Computed values

We ran r2SCAN+rVV10 on the (0001) surface of In2SeS (P3m1) and found that its specific surface energy is 0.08 J/m². We ran r²SCAN on TiWCo6 (P4/mmm) and found that its mean atomic volume is 11.4 Å3/atom. When SiAsS (P-1) is calculated with rev-vdW-DF2, the crystallographic density D_x is 3.24 g cm⁻³ and the energy above the lowest-energy combination of other phases is 58 meV atom⁻¹. We ran r2SCANh on SrBi12Sc10HfO36 (P1) and found that its crystallographic density D_x is 7.55 g cm⁻³ and its energy above the lowest-energy combination of other phases is 43 meV atom⁻¹. When LiCu2TaSe4 (P-42m) is calculated with r²SCAN, the net magnetization is 0.00 μ_B/atom. We ran r²SCAN on MoRu3 (P-6m2) and found that its net magnetization is 0.00 μ_B/atom. We ran r²SCAN on Cu2BeSiTe4 (I-4) and found that its formation energy is -0.21 eV/atom. We ran r²SCAN on Si8BC6N (P21/m) and found that its mean atomic volume is 10.6 Å3/atom.